Computed values

1. Al-V co-doped m-ZrO$_2$ (P21/c), 3.12 cat% Al and 3.12 cat% V, zero external stress, random alloy modelled by one Zr$_{30}$AlVO$_{64}$ SQS: LDA (remark: not checked against measurements) energy above the polar orthorhombic phase (Pca2_1) -39.8 meV per formula unit
2. monoclinic (P21/c) Hf0.25Zr0.75O2 with Ba on 6.25% of the cation sites and compensating vacancies on 3.12% of the O sites, stress-free, one quasi-random Zr23Hf7Ba2O62 cell: r2SCAN+rVV10 (remark: not checked against measurements) energy above the polar orthorhombic phase (Pca2_1) -13.1 meV per formula unit
3. tetragonal HfO$_2$ (P42/nmc) with Y at 12.5% of cation sites, vacancies on 3.12% of O sites for charge compensation, and the dopants clustered on neighbouring sites, Hf$_{28}$Y$_4$O$_{62}$ supercell, zero stress: r2SCAN (remark: the same calculation in r2SCAN+rVV10 missed its lab check; the tetragonal cell has distorted in this method) energy above the polar orthorhombic phase (Pca2_1) -2.3 meV per formula unit
4. monoclinic (P21/c) HfO2 with La on 3.12% of the cation sites, Y on 3.12% of the cation sites and compensating vacancies on 1.56% of the O sites, stress-free, one quasi-random Hf30LaYO63 cell: LDA (remark: not checked against measurements) energy above the polar orthorhombic phase (Pca2_1) -28.6 meV per formula unit